Simulation summary

Task: estimate the DFT (LDA) result for a BaSrBiF2(100) slab [I4mm] (6.2 Å thick).
Answer: work function 1.80 eV

Q: What does DFT-PBEsol give for a TiNb4Mo5(110) slab [P4/mmm] (9.0 Å thick)?
A: The work function is 4.55 eV.

Task: estimate the DFT-HSE06 result for the (11-20) surface of Mn3Fe2Co2 [R-3m] (4.8 Å film) (remark: doubtful).
Answer: work function 4.48 eV

Task: estimate the DFT-PBEsol result for the (110) surface of Ca4ZnAl [P4/mmm] (7.8 Å film).
Answer: work function 3.08 eV

Task: estimate the DFT-HSE06 result for a CaYRhGa(010) slab [Amm2] (8.1 Å thick).
Answer: work function 3.00 eV

Task: estimate the DFT-PBEsol result for a Ba3Pd2Cu2(010) slab [C2/m] (4.4 Å thick).
Answer: work function 2.16 eV

Task: estimate the DFT-r2SCAN result for a Hf3Zr2N4(110) slab [C2/m] (12.1 Å thick).
Answer: work function 3.51 eV

Q: What does DFT-PBEsol give for a Fe5Co3(100) slab [I4/mmm] (9.9 Å thick)?
A: The work function is 4.97 eV.